DFT results

Task: estimate the HISS result for interstitial H in amorphous In-Zn oxide (In:Zn = 1:1) (162-atom sample no. 3) (remark: a learned potential made the glass; not checked against measurements).
Answer: charge transition level ε(+1/-1) below the CBM using the lowest-energy site of each charge state (-1 state restricted to the hydride) -1.06 eV and Ec − E(+1/-1), lowest-energy site for each charge state -0.91 eV

Task: estimate the RPBE on r2SCAN geometries result for Ir substituted at the Ru position in non-crystalline Ru50Ti50 (site-averaged) (remark: not checked against measurements; a learned potential made the glass; sites were chosen for an easy hop of the host's atom).
Answer: binding energy to a neighboring Ru vacancy (positive = attractive) 0.14 eV and ΔE‡ for the hop into a neighboring Ru vacancy 0.66 eV

Q: What does DFT-r2SCAN give for an O atom (bonded to 1 In and 3 Zn; 3.39 Å from the defect) at an O vacancy holding one H (charge -1; as H on metal; the missing O was bonded to 1 In and 3 Zn; nearest metals Zn at 2.0 Å, Zn at 2.1 Å, Zn at 2.4 Å, In at 2.5 Å and Zn at 3.1 Å) in non-crystalline In-Zn oxide of metal composition In:Zn = 1:3 (remark: not checked against measurements; a learned potential made the glass; it may ionize in a larger cell; metals trap two of the electrons, and in HSE06 such forms are almost never as stable as charge +1; includes a lasting rearrangement of the glass; without the cell's charged background, about 0.2 eV higher per unit of positive charge; with the core hole its sign may differ)?
A: The initial-state O 1s core-level shift (CLS) from the mean O binding energy in the defect-free film is 0.20 eV and the ΔEB(O 1s, initial state) with respect to the same site in the defect-free cell is 0.16 eV.

Q: What does rev-vdW-DF2 give for N(CH3)3_ads on nickel (111)?
A: The ZPE change on adsorption is 0.05 eV, the Bader charge on the adsorbate (net) is 0.09 e, the work function change upon adsorption at one adsorbate per 0.85 nm² is -1.32 eV and the highest harmonic vibrational frequency of the adsorbate is 2999 cm⁻¹.

Task: estimate the r2SCAN+rVV10 result for wurtzite Al0.67Sc0.33N with Y on 2.08% of the cation sites (stress-free, one quasi-random Al31Sc16YN48 cell).
Answer: effective coordination of Al atoms 4.0, mean bond length around Al 1.910 Å, effective coordination of Sc atoms 4.0, mean bond length around Sc 2.076 Å, effective coordination of Y atoms 3.9 and mean bond length around Y 2.192 Å

Q: What does transition-state theory on rev-vdW-DF2//r2SCAN+rVV10 give for the reaction SiMe3(NEt2) → C7H18NSi* + H* (by C-H scission; SiMe3(NEt2) = (diethylamino)trimethylsilane) on clean W(110) surface (surface cell area 1.13 nm², p = 10 Pa) (remark: this method missed its lab check on sticking probabilities; assumes that the H is carried off)?
A: The lg(r_net / s⁻¹) per site, competing pathways excluded, T = 150 °C is 3.9, the lg(r_net / s⁻¹) per site, competing pathways excluded, T = 250 °C is 2.6, the lg(r_net / s⁻¹) per site, competing pathways excluded, T = 350 °C is 1.7 and the lg(r_net / s⁻¹) per site, competing pathways excluded, T = 450 °C is 1.1.

Q: What does DFT-HSE06 give for interstitial Pt in 4H-SiC (space group P63mc) (net spin 0 μB at charge +2 and 1 μB at charge +1) (remark: other motions may carry the capture; such barriers missed their lab check, and real ones can be far lower)?
A: The Marcus activation energy for electron capture by the defect in charge state +2 is 1.51 eV.

Task: estimate the r2SCAN+rVV10 result for the reaction Si-O + H2 → Si-H + H-O of one molecule with one Si-O bond in amorphous SiO2 network (one bond chosen as representative, 1.62 Å long, coordination 4 O at the attacked Si and 2 Si at the leaving O, angle at that O 139°) (remark: a learned potential made the glass).
Answer: zero-point energy correction to the pre-reaction complex energy (relative to the free gas and the empty glass) 0.08 eV and zero-point vibrational energy correction to the reaction energy (isolated molecule and bare glass as reactants) 0.27 eV

Q: What does PBEsol on r2SCAN geometries give for interstitial Li in MoSi2 (space group I4/mmm) (remark: not checked against measurements; may not be converged with the cell's size)?
A: The heat of solution of Li from bulk lithium is 3.32 eV.

Task: estimate the rev-vdW-DF2 result for surface decomposition of SiClF3* to SiF3* + Cl* on the Si termination of tetragonal-phase WSi2(112) (remark: this method missed its lab check).
Answer: activation energy (Ea) relative to the adsorbed reactant state 0.50 eV and Ea,app (from the gas-phase reactant) 0.22 eV

Task: estimate the transition-state theory on optB88-vdW//r2SCAN+rVV10 (no better than guessing on published processes) result for the initial uptake of MoCl5 after the inhibitor methanethiol (100 Pa; a full layer wherever it stays) on bare TiN(100) vs. a-SiO2, σ(OH) = 4.1 nm⁻² (10 Pa precursor partial pressure) (remark: r2SCAN+rVV10 missed its lab check on sticking probabilities; first steps on ideal surfaces, not a film's selectivity; one patch of a glass that a learned potential made; the slab has a lower form; this approach missed its lab check on selectivity; uptake on SiO2 may be too low; uptake on TiN(100) is rough).
Answer: orders of magnitude in uptake-rate ratio, TiN(100) over SiO2, at 250 °C 0.0

Q: What does LAK on r2SCAN geometries give for an O atom (neighbours Zn at 2.03 Å (which has 4 O), In at 2.14 Å (3 O), In at 2.17 Å (5 O), In at 2.21 Å (6 O); 3.26 Å from the defect) at an O vacancy holding one H (charge 0; as H on metal; the missing O was bonded to 2 In and 2 Zn; nearest metals In at 2.0 Å, Zn at 2.0 Å, In at 2.2 Å, Zn at 2.7 Å and Ga at 3.6 Å) in amorphous multicomponent oxide with In, Ga and Zn cations in a mole ratio of 5:1:6 (remark: not checked against measurements; a learned potential made the glass; this form is never the stable one in HSE06)?
A: The one-third of the trace of the ¹⁷O hyperfine tensor is -44.4 MHz, the smallest-magnitude ¹⁷O A-tensor principal component is -35.6 MHz, the principal value of A(¹⁷O) with the second-largest magnitude is -35.9 MHz and the largest-magnitude ¹⁷O A-tensor principal component is -61.8 MHz.

Task: estimate the HSE06 (partly with r2SCAN force constants) + T-matrix and Boltzmann transport result for an arsenic substitutional on phosphorus in zinc-blende InP (space group F-43m) (uncharged defects, concentration 1×10^20 cm^-3) (remark: the same calculation in r2SCAN missed its lab check).
Answer: mean phonon relaxation rate due to defect scattering at 0.5 THz 0.0075 ns⁻¹, mean phonon relaxation rate due to defect scattering at 1 THz 0.19 ns⁻¹, mean phonon relaxation rate due to defect scattering at 1.5 THz 3.1 ns⁻¹, mean phonon relaxation rate due to defect scattering at 2 THz 18 ns⁻¹ and mean phonon relaxation rate due to defect scattering at 3 THz 8.7 ns⁻¹

Q: What does RPBE-D3//r2SCAN+rVV10 give for RuCp2 adsorbed on chlorinated monoclinic HfO2(-111), with 2.3 terminal Cl and 6.9 bridging Cl per nm² (molecular adsorbate, areal density 0.76 nm⁻²) (remark: not checked against measurements)?
A: The adsorption energy, negative when adsorption is favourable is -0.44 eV.

Q: What does HSE06 (relaxed in HSE06) give for interstitial molecular O2 in low-density amorphous InGaZnO4 (ρ = 5.24 g/cm³) (vs. gas-phase O2, Fermi level set to the CB edge, site by a void, relaxed structure for q = 0: triplet O2, zero metal coordination on each O) (remark: a learned potential made the glass; not checked against measurements, and a related check on crystals missed; without dispersion; one site in one model)?
A: The energy of formation for charge state 0 is 0.31 eV, the energy of formation for charge state -1 is 0.25 eV and the energy of formation for charge state -2 is 0.04 eV.

Task: estimate the DFT-r2SCAN result for V3B4 (space group Immm) (remark: not checked against measurements).
Answer: open Fermi surface sheets as a percentage of total Fermi surface area 80 % and closed electron pockets, proportion of FS area 20 %